Q: What does LAK on r2SCAN geometries give for a Ga atom (neighbours O at 1.83, 1.90, 2.12 and 2.23 Å; H at 1.58 Å; nearest metal Ga at 2.86 Å; 1.58 Å from the defect) at an O vacancy holding one H (charge +1; as H on metal; the missing O was bonded to 3 Ga; nearest metals Ga at 2.0 Å, Ga at 2.1 Å, Ga at 2.2 Å, In at 3.5 Å and In at 3.7 Å) in amorphous oxide of In and Ga in the atomic ratio 1:5 (remark: such values missed their lab check; a learned potential made the glass)?
A: The ⁷¹Ga quadrupole coupling C_Q (eQV_zz/h) is 31.4 MHz and the ηQ is 0.23.

Q: What does HSE06 on r2SCAN geometries give for a Ga atom (bonded to 5 O; to 4 O without the defect; 1.63 Å from the defect) at an O vacancy (charge +2; the missing O was bonded to 2 Ga and 1 Zn; nearest metals Ga at 1.6 Å, Ga at 2.4 Å, Zn at 2.7 Å, Ga at 3.0 Å and Ga at 3.5 Å) in amorphous In-Ga-Zn oxide (In:Ga:Zn = 1:4:1) (remark: such values missed their lab check; a learned potential made the glass; includes a lasting rearrangement of the glass)?
A: The ⁷¹Ga quadrupole coupling C_Q (eQV_zz/h) is 9.5 MHz.